Calculated properties

We ran scalar-relativistic PBE0 on a pair of neutral La and Re atoms in vacuum (lowest electronic state found, relative to the separated-atom limit) (remark: not checked against measurements; lacks spin-orbit coupling, which matters here) and found that its interaction energy (1.1 Å apart) is 192.5 eV, its interaction energy (1.2 Å apart) is 118.6 eV, its interaction energy (1.3 Å apart) is 72.38 eV, its interaction energy (1.4 Å apart) is 43.25 eV, its interaction energy (1.5 Å apart) is 24.81 eV and its interaction energy (1.6 Å apart) is 13.22 eV.
When a Ga atom (bonded to 5 O; to 6 O without the defect; 2.51 Å from the defect) at an O vacancy holding two H (charge +2; as one H on metal and a hydroxyl; the missing O was bonded to 1 In and 2 Ga; nearest metals Ga at 1.9 Å, In at 2.1 Å, Ga at 2.5 Å, In at 3.1 Å and Ga at 3.5 Å) in amorphous In-Ga-Zn oxide (In:Ga:Zn = 2:3:1) is calculated with DFT (r2SCAN) (remark: such values missed their lab check; a learned potential made the glass; the sign means little, as η is near 1), the quadrupole coupling C_Q of ⁷¹Ga is 22.6 MHz and the field-gradient asymmetry η is 0.99.